Simulation summary

zinc-blende InP (F-43m), Al on In's site, neutral, 1e20 defects/cm³ by PBEsol (partly with r2SCAN force constants) + T-matrix and Boltzmann transport (remark: the same calculation in r2SCAN missed its lab check) -> lattice thermal conductivity at 300 K (free paths limited by boundaries to 20 nm) 3.71 W/(m K), lattice thermal conductivity at 300 K (free paths limited by boundaries to 100 nm) 8.33 W/(m K), lattice thermal conductivity at 300 K (free paths limited by boundaries to 1000 nm) 17.7 W/(m K)
free-standing wurtzite (P6_3mc) GaN(10-10) slab with 7 cation layers, bare by r2SCAN+rVV10 (remark: this method missed its lab check) -> change from the bulk in the spacing between cation layers 1 and 2 (counted from the surface, mean of both faces) -2.8 %, change from the bulk in the spacing between cation layers 2 and 3 (counted from the surface, mean of both faces) -0.6 %, change from the bulk in the spacing between cation layers 3 and 4 (counted from the surface, mean of both faces) -0.3 %
polar orthorhombic (Pca21) Hf0.5Zr0.5O2 with Fe on 6.25% of the cation sites and compensating vacancies on 1.56% of the O sites, stress-free, one quasi-random Hf15Zr15Fe2O63 cell by DFT (PBEsol) (remark: not checked against measurements) -> lattice constant a 5.235 Å, lattice constant b 5.026 Å, lattice constant c 5.060 Å
cation-codoped polar orthorhombic Hf0.5Zr0.5O2 containing La (6.25% of cation sites) and Ta (6.25% of cation sites), stress-free, one quasi-random Hf14Zr14La2Ta2O64 cell, uniform polarization reversal with the polar and spacer layers swapping roles by r2SCAN meta-GGA (remark: not checked against measurements) -> energy of the reversed state relative to the start, with the dopants left in place -4.0 meV per formula unit, spontaneous polarization (half the charge switched along c) 49.9 μC/cm²
GeCl4 on amorphous HfO2 with 6.7 OH/nm², coverage 0.84 per nm², reacted: split into GeCl3 (on O) and Cl (on Hf), 1 Ge-Cl bond opened by HSE06-D3//r2SCAN+rVV10 (remark: not checked against measurements; one small patch, and a learned potential made the glass; other products may be lower) -> reactive adsorption energy from the gas (negative if exothermic) -1.55 eV
tantalum aluminum carbide Ta2AlC (P63/mmc, hexagonal), Cu substitutional on C by RPBE on r2SCAN geometries (remark: not checked against measurements) -> solution energy (against bulk Cu and diamond) 4.98 eV
4H-SiC (P63mc), Al on Si's site next to a vacancy of C, 4H polytype, charge 0, spin 1/2, on the hexagonal site of C and the quasi-cubic site of Si, about Cs symmetry, nucleus: Si with 3 C at 1.87 to 1.88 Å, with the most spin by HSE06 hybrid DFT (remark: the isotropic part lacks core polarization) -> isotropic ²⁹Si hyperfine coupling a -345 MHz, axial ²⁹Si hyperfine coupling b (A∥ = a + 2b) -49.1 MHz
reaction GeHCl(g) + e⁻ → GeCl⁺(g) + H(g) + 2e⁻ by CCSD(T)//ωB97X-D3(BJ) (remark: not checked against measurements) -> thermochemical threshold energy at 0 K 10.17 eV
monoclinic ZrO2, F substitutional on O paired with the H interstitial, charge +1, spin 1/2, on the O site with 3 Zr at a mean 2.09 Å, about C1 symmetry, nucleus: Zr with 6 O at 2.11 to 2.21 Å and 1 F at 2.23 Å, with the most spin by DD-PBE0 on HSE06 geometries (remark: hardly checked against measurements for such a metal; this charge is never the stable one; much of the isotropic part may be the PAW potential's error; the isotropic part is numerically unsure by about 3 MHz; the orbital term is left out, and may be large; the isotropic part lacks core polarization) -> isotropic ⁹¹Zr hyperfine coupling a 73.5 MHz
C2H6* → 2 CH3* on Ru(10-11) by r2SCAN+rVV10//rev-vdW-DF2 (remark: the same calculation in rev-vdW-DF2 missed its lab check; only an estimate, as no saddle converged) -> activation barrier from the adsorbed reactant 1.80 eV, energy of the transition state relative to the gas-phase reactant 1.32 eV
intermetallic Al2NiSc (Cmcm, orthorhombic), averaged over orientations, single crystal with fully diffuse surfaces by RPBE + a Boltzmann size-effect model (remark: not checked against measurements; its bulk resistivity comes from a calculation that missed its lab check) -> square-wire resistivity at 295 K (5 nm wide) 59.9 μΩ cm, square-wire resistivity at 295 K (10 nm wide) 40.6 μΩ cm, square-wire resistivity at 295 K (20 nm wide) 30.9 μΩ cm, square-wire resistivity at 295 K (50 nm wide) 25.3 μΩ cm
a-InGaZnO (In:Ga:Zn = 2:1:3), O atom (bonded to 1 In, 1 Ga and 1 Zn; 3.05 Å from the defect) at an O vacancy (charge 0; the missing O was bonded to 1 In, 2 Ga and 1 Zn; nearest metals Ga at 1.5 Å, In at 1.9 Å, Zn at 2.0 Å, Ga at 2.4 Å and In at 3.2 Å) by r2SCAN meta-GGA (remark: not checked against measurements; a learned potential made the glass; with the core hole its sign may differ) -> initial-state O 1s binding-energy shift (relative to its element's mean in the defect-free film) -0.11 eV, initial-state O 1s binding-energy shift (relative to the same atom without the defect) -0.30 eV